Task: estimate the r²SCAN+rVV10 result for the reaction Si-O + H2 → Si-H + H-O of one molecule with one Si-O bond in porous organosilicate glass (SiCOH) with a CH3:Si ratio of 2:3 (Si$_{27}$C$_{18}$O$_{45}$H$_{54}$ model) (precursor complex at one typical site, r(Si–O) = 1.63 Å, first shell of attacked Si: 3 O + 1 C, of leaving O: 2 Si, θ(Si–O–Si) = 133°) (remark: the glass is a bond-switching model).
Answer: Si···O separation of the attacked centre and the leaving atom 1.63 Å, d(Si–H) between the attacked atom and the attacking atom from the molecule 4.70 Å, distance between the attacking H of the molecule and the transferred H 0.75 Å and O(leaving)–H(transferred) distance 5.10 Å